Calculated properties

Calculations on the reaction NH3(g) → NH2* + H* (dissociative adsorption) at neighbouring atoms of two dimers in one row (bare Ge and bare Ge) on clean Si(001)-2×1 (2.36 nm² cell) with transition-state theory on HSE06-D3(BJ)//r2SCAN+rVV10 (remark: r2SCAN+rVV10 missed its lab check on barriers; a state with two lone dangling bonds may have a lower, spin-polarized form) yield a common logarithm of the barrier-crossing frequency per free site, in s⁻¹, from the gas at 1 Torr and 600 °C of 1.6, a common logarithm of the barrier-crossing frequency per free site, in s⁻¹, from the gas at 1 Torr and 800 °C of 1.7 and a common logarithm of the barrier-crossing frequency per free site, in s⁻¹, from the gas at 1 Torr and 1000 °C of 1.9. With transition-state theory on HSE06-D3(BJ)//r2SCAN+rVV10, we obtain for the etch step (*O)2SiF2 + HF(g) → (*O)SiF3 + *OH (HF breaking the Si-O back bond, with a neighbouring group of the surface as the proton's relay; once the site has reacted with 1 HF) on a-SiO₂ surface, OH coverage 4.1 nm⁻² (at a site where one Si atom starts bonded to F at 1.57, F at 1.57, O at 1.61, O at 1.61 Å, 1.45 nm² cell) (remark: r2SCAN+rVV10 missed its lab check on barriers; a higher saddle may lie on the way; one patch of a glass that a learned potential made; one site of one small amorphous model; the surface is metastable, as it has a lower form) a log10 of the gas-surface reaction rate per open site in s⁻¹ at 1 Torr and 250 °C, gas phase as the initial state of -10.1, a log10 of the gas-surface reaction rate per open site in s⁻¹ at 1 Torr and 600 °C, gas phase as the initial state of -5.4, a lg(k/s⁻¹) at 25 °C, reactant already adsorbed of -20.8, a lg(k/s⁻¹) at 250 °C, reactant already adsorbed of -7.1 and a lg(k/s⁻¹) at 600 °C, reactant already adsorbed of 0.2. Calculations on the etch step H2O2(g) → H2O (near the surface, with no covalent bond to it) + O (on the site's own Si and its neighbour Si), with the surface's Si-Si (the named bond) parted (the first reaction of H2O2 near the Si-Si dimer bond of (*Ge)(*Si)(*SiH)SiH; Ge in place of one of the site's Si neighbours) on silicon (100)-(2×1) with a single hydrogen on each dimer atom (1.18 nm² cell) with transition-state theory on HSE06-D3(BJ)//r2SCAN+rVV10 with a ωB97M-V cluster correction (remark: r2SCAN+rVV10 missed its lab check on barriers; another bond may react more easily) yield a log10 of the gas-surface reaction rate per open site in s⁻¹ at 1 Torr and 25 °C, gas phase as the initial state of -17.0, a log10 of the gas-surface reaction rate per open site in s⁻¹ at 1 Torr and 250 °C, gas phase as the initial state of -8.6, a log10 of the gas-surface reaction rate per open site in s⁻¹ at 1 Torr and 600 °C, gas phase as the initial state of -3.9, a lg(k/s⁻¹) at 25 °C, reactant already adsorbed of -10.2 and a lg(k/s⁻¹) at 250 °C, reactant already adsorbed of -0.7. Calculations on the reaction SiHCl3(g) → SiHCl2* + Cl* (dissociative adsorption) at the two atoms of one dimer (bare Ge and bare Ge) on otherwise Cl-covered Ge(001) with a (2×1) reconstruction (2.56 nm² cell) with transition-state theory on HSE06-D3(BJ)//r2SCAN+rVV10 (remark: r2SCAN+rVV10 missed its lab check on barriers) yield a common logarithm of the barrier-crossing frequency per free site, in s⁻¹, from the gas at 1 Torr and 300 °C of 1.1, a common logarithm of the barrier-crossing frequency per free site, in s⁻¹, from the gas at 1 Torr and 400 °C of 1.0, a common logarithm of the barrier-crossing frequency per free site, in s⁻¹, from the gas at 1 Torr and 500 °C of 1.0, a common logarithm of the rate constant in s⁻¹ for the adsorbed reactant to cross the barrier at 300 °C of 5.8, a common logarithm of the rate constant in s⁻¹ for the adsorbed reactant to cross the barrier at 400 °C of 6.7 and a common logarithm of the rate constant in s⁻¹ for the adsorbed reactant to cross the barrier at 500 °C of 7.4.